DFT results

crystal & symmetry & case & theory & remark & result \\
\hline
amorphous oxide of In and Ga in the atomic ratio 2:1 & - & O atom (of a hydroxyl; neighbours In at 2.20 Å (which has 6 O), In at 2.20 Å (7 O), In at 2.48 Å (6 O); H at 0.989 Å; 0.99 Å from the defect) at interstitial H (charge +1; as a hydroxyl; nearest metals In at 2.5 Å, In at 2.6 Å, Ga at 2.6 Å, In at 3.0 Å and In at 3.3 Å) & r2SCAN with a full core hole & such values missed their lab check; a learned potential made the glass & shift of the onset of the O K-edge absorption (relative to the same atom without the defect) 1.89 eV; shift of the centroid of the O K-edge absorption (relative to the same atom without the defect) 0.77 eV \\
ceria (CeO$_2$) & Fm$\bar{3}$m & Fe interstitial (Fe$_{\mathrm{i}}$) & r2SCAN & a lower state may be missing & local moment on the Fe atom (charge +2, in its PAW sphere) 3.53 μB; local moment on the Fe atom (charge +1, in its PAW sphere) 3.10 μB \\
clean Ge(001)-(2×1) apart from the reaction site & - & reaction GaCH3* → Ga* + CH3* (decomposition of an adsorbed fragment; the group's CH3 moves to a surface Ge atom that is two bonds from its site) bridging the two atoms of one dimer (Ge and Ge), periodic surface cell, 2.56 nm² & RPBE//r2SCAN+rVV10 & r2SCAN+rVV10 missed its lab check on barriers; the surface rearranged as it relaxed & activation barrier (from the start of the path) 0.90 eV; reverse barrier 1.47 eV \\
(001)-oriented SnF$_4$ surface & - & reaction Sn* + 4 F* + Zn(C2H5)2(g) → Sn vacancy + SnF3(C2H5)(g) + ZnF(C2H5)(g) at a top Sn atom (originally bonded to 6 F), 1.65 nm^2 surface supercell & ωB97M-V//r2SCAN+rVV10 & r2SCAN+rVV10 missed its lab check on which materials etch & overall reaction energy per atom removed 3.25 eV \\
hexagonal lanthanum oxide & P$\bar{3}$m1 & Pt-for-La substitution (Pt$_{\mathrm{La}}$) & r2SCAN with HSE06 band edges & - & zero phonon line (electron capture at charge +1) 3.38 eV; relaxation energy (electron capture at charge +1) 2.60 eV; mean phonon energy (electron capture at charge +1) 34 meV; classical barrier to nonradiative capture (electron capture at charge +1) 0.06 eV \\
interstitial H near the HfO$_2$/Ge(001) interface & - & 3.8 Å into the amorphous HfO2 from interface 1, the upper (001) face of Ge against HfO2, bonded to 1 O at charge +1, bonded to 3 Hf at charge -1, Fermi level at the VBM of Ge, against H2 molecules & HSE06 & one site in one model; includes a wider rearrangement of the stack; its rebonding leaves an atom further out short of a bond; not checked against measurements & formation energy (charge 0) 1.11 eV; formation energy (charge -1) 1.21 eV \\
Cl-terminated Si$_{0.5}$Ge$_{0.5}$(100)-(2×1) surface with one Cl per dimer atom & - & etch step (*Ge)(*Si)(*SiCl)GeCl + Cl(g) → (*Ge)(*SiCl)GeCl2 + *Si• (Cl• breaking the Ge-Si back bond, from the Ge side), at a site where one Ge atom starts bonded to Cl at 2.16, Si at 2.41, Si at 2.47, Ge at 2.44 Å, 1.22 nm² cell & r2SCAN+rVV10 & one random arrangement of the alloy; other bonds change too; the saddle may be that of another motion & zero-point correction to the activation barrier (from an intermediate) -0.02 eV \\
NiSi & Pnma & Al-N pair (Al on Si's site and N off-centre on a vacant Ni site), MnP type structure, 96-site supercell & PBEsol on rescaled r2SCAN geometries & not checked against measurements; may include binding to the vacancy beside N; the interaction reaches far, so further shells and periodic images may matter; only an order of magnitude, with no vibrational entropy & log10 of the equilibrium pairing constant (the pairs' concentration over the product of the lone atoms', all per host atom, in dilute solution at 100 °C) 5.4; log10 of the equilibrium pairing constant (the pairs' concentration over the product of the lone atoms', all per host atom, in dilute solution at 400 °C) 3.2 \\
the reaction N2* → 2 N* on Pt(111) & - & - & harmonic transition-state theory on optB88-vdW//rev-vdW-DF2 & the same calculation in rev-vdW-DF2 missed its lab check on barriers & log10 of the forward rate constant in s⁻¹ (200 °C) -21.9; log10 of the forward rate constant in s⁻¹ (300 °C) -16.0; log10 of the forward rate constant in s⁻¹ (400 °C) -11.9; log10 of the backward rate constant in s⁻¹ (300 °C, per site at unit coverages) -7.7; log10 of the reaction probability per collision from the gas (300 °C) -29.2 \\
interstitial C near the interface of SiO2 on the polar faces of 4H-SiC & - & 4.5 Å into the amorphous SiO2 from interface 2, the C face, (000-1), of 4H-SiC against SiO2, bonded to 1 O + 1 Si at charge +2, bonded to 1 O + 2 Si at charge -2 & r2SCAN & one site in one model; one charge is only metastable; includes a wider rearrangement of the stack; its rebonding leaves an atom further out short of a bond; involves a charge that breaks a bond of the interface's own; not converged with the cell's size; the same calculation in HSE06 missed its lab check & transition level above valence band of 4H-SiC (-1/-2) 3.32 eV \\
monoclinic ZrO2 & P21/c & Si on Zr's site next to interstitial O, charge +1, spin 1/2, about C1 symmetry, nucleus: Zr with 7 O at 2.06 to 2.25 Å, 3.01 Å from the atom with the most spin & PBEsol on HSE06 geometries & the isotropic part is numerically unsure by about 3 MHz; the isotropic part lacks core polarization & isotropic ⁹¹Zr hyperfine coupling a -6.46 MHz \\
interstitial O in non-crystalline InGaZnO$_4$ & - & at a site where it rests at charge 0 as a peroxide ion, with O bonded to Ga at 2.00 Å, Zn at 2.28 Å, and O bonded to Ga at 1.93 Å, Zn at 2.14 Å, In at 2.43 Å & HSE06 & a learned potential made the glass; not checked against measurements, and a related check on crystals missed; a single hole may be bound too weakly; one site in one model & effective correlation energy U -0.43 eV \\
third transition state in the aqueous cleavage of the Si-Si bond of SiH2(NH2)-SiH3 (a cluster model of silicon-rich nitride) by OH⁻ & - & 3 further explicit waters, etchant at 1 mol/L, associative path; at this point: H transfer & ωB97M-V/SMD//B3LYP-D4 & - & intrinsic atomic orbital charge on the central Si 1.30 e; intrinsic atomic orbital charge on the leaving Si -0.03 e \\
cubic SrTiO3 (Pm-3m) with H on 4.17% of the O sites (2.1×10²¹ cm⁻³) & - & periodic array of neutral dopants, at the undoped r2SCAN lattice, no spin-orbit coupling & TASK on r2SCAN geometries & not checked against measurements & shift of the valence band edge on doping (aligned at the host's cores) -0.103 eV; spectral weight kept by the valence band edge 80 %; share of the valence band edge on H 0.0 %; shift of the conduction band edge on doping (aligned at the host's cores) 0.181 eV; spectral weight kept by the conduction band edge 99 %; share of the conduction band edge on H 0.0 % \\
amorphous Al2O3 on β-Ga2O3(-201) & - & Al atom (bonded to 5 O at 1.77 to 1.91 Å; 1.7 Å from the defect's centre; 4.1 Å into the amorphous Al2O3 from the interface) at an O vacancy (charge +2; 2.6 Å into the amorphous Al2O3 from the interface) in a stack & PBEsol ΔSCF on HSE06 geometries & atoms' shifts narrowly missed their lab check; one small model of the interface; the glass has partly ordered; includes a wider rearrangement of the stack; the frozen core made Al's shifts 12% off in test molecules & core-level Al 2p binding-energy shift (relative to the mean line inside the amorphous Al2O3 without the defect) 0.81 eV; initial-state part of the Al 2p shift (relative to the mean line inside the amorphous Al2O3 without the defect) 0.83 eV; final-state (screening) part of the Al 2p shift (relative to the mean line inside the amorphous Al2O3 without the defect) -0.02 eV \\
tungsten substituted on a Ti site at the CSL interface between C54-type TiSi$_2$(001) and Si-terminated 3C-SiC(111) & - & substituting on the most compressed Ti site, one solute atom per 0.59 nm², matched at 3:7 surface cells, rotated by 10.7°, SiC strained by 1.6% and 1%, with a the shortest axis and c the longest & r2SCAN & not checked against measurements; an idealized interface, with no sites tried inside the SiC & segregation energy from a substitutional site in bulk TiSi2 (negative if bound) 0.33 eV \\